Simulation summary

compound	space group	case	theory	remark	result
BeCdSnO<sub>4</sub>	I-4, #82	-	hybrid DFT (HSE06)	-	unit cell dimension a 5.018 Å; c lattice constant 7.510 Å; theoretical density 5.342 g/cc; average nearest-neighbor distance 1.759 Å
YLu<sub>2</sub>Sc<sub>3</sub>Pd<sub>6</sub>	Immm, #71	-	DFT (r2SCAN)	-	unit cell dimension a 4.772 Å; lattice parameter b 6.736 Å; c lattice constant 14.32 Å; theoretical density 8.745 g/cc; average nearest-neighbor distance 2.886 Å; d<sub>min</sub>(Y–first shell) 2.948 Å
δ-potassium hexafluoroaluminate	-	relaxed from Fm-3m	hybrid DFT (HSE06)	-	unit cell dimension a 8.621 Å; theoretical density 2.678 g/cc; average nearest-neighbor distance 2.132 Å; shortest distance between aluminum and a neighbouring atom 1.813 Å
ZnY<sub>2</sub>Pd<sub>3</sub>	P4/mmm, #123	biaxially strained by -1% in the (001) plane	DFT (r2SCAN)	doubtful: the k-mesh, or the interpolation on it, may be too coarse	unit cell dimension a 3.399 Å; c lattice constant 9.766 Å; average nearest-neighbor distance 2.849 Å; d<sub>min</sub>(Pd–first shell) 2.703 Å; longest Pd bond length in the first coordination shell 2.996 Å; ε<sub>zz</sub> (z normal to the (001) plane) 1.189 %
MnPt<sub>3</sub>	P4/mmm, #123	biaxially strained by +2.4% in the (001) plane	DFT (PBEsol)	-	unit cell dimension a 2.805 Å; c lattice constant 7.445 Å; theoretical density 18.14 g/cc; average nearest-neighbor distance 2.679 Å; d<sub>min</sub>(Pt–first shell) 2.637 Å; longest Pt bond length in the first coordination shell 2.807 Å
BaRhSi	P213	-	DFT (r2SCAN)	-	unit cell dimension a 6.641 Å; theoretical density 6.085 g/cc; average nearest-neighbor distance 2.574 Å
Ga6Al2P5Sb3	R3m	+1.6% biaxial strain in the (11-20) plane	DFT (r2SCAN)	-	unit cell dimension a 4.082 Å; c lattice constant 80.87 Å; theoretical density 4.289 g/cc; average nearest-neighbor distance 2.434 Å; d<sub>min</sub>(P–first shell) 2.374 Å; longest P bond length in the first coordination shell 2.482 Å
V5CoSi2	P-4m2	-	DFT (r2SCAN)	-	unit cell dimension a 4.608 Å; c lattice constant 4.634 Å; theoretical density 6.241 g/cc; average nearest-neighbor distance 2.375 Å; d<sub>min</sub>(Si–first shell) 2.576 Å; longest Si bond length in the first coordination shell 2.596 Å